Calculated properties

[DFT-r2SCAN] KTlCdSnS4 (I222, #23): calculated density = 4.829 g/cc, ⟨dNN⟩ = 2.663 Å, a = 6.776 Å, unit cell dimension b = 7.817 Å, lattice parameter c = 7.827 Å, average S-site bond length (2 nearest neighbors) = 2.509 Å
[DFT-PBEsol] UPdZn (P-62m, #189) (remark: not the ground state): calculated density = 12.66 g/cc, ⟨dNN⟩ = 2.673 Å, a = 6.523 Å, lattice parameter c = 4.376 Å, average Zn-site bond length (12 nearest neighbors) = 2.915 Å
[DFT-r2SCAN] Hf2Pt2GaBi (Cm, #8): calculated density = 13.53 g/cc, ⟨dNN⟩ = 2.655 Å
[DFT-r2SCAN] SrSbO3 (C2/m): calculated density = 5.965 g/cc, ⟨dNN⟩ = 2.131 Å, a = 10.10 Å, unit cell dimension b = 5.848 Å, lattice parameter c = 5.923 Å, β (conventional cell) = 125.0 degrees